[r2SCAN+rVV10] Ni₅Pt₃Ge₃Si₅ (Cm): N(E) within ~0.4 eV of E_F = 0.301 states/eV per atom
[SG4] BiScMg (P4/nmm): elastic stiffness coefficient c33 = 109.7 GPa, elastic stiffness coefficient c44 = 11.56 GPa, Poisson's ratio (Voigt–Reuss–Hill average) = 0.312, longitudinal sound velocity v_l (polycrystalline) = 3.488 km s⁻¹, polycrystalline shear wave velocity = 1.822 km s⁻¹, θ_D from the mean sound velocity = 208.1 K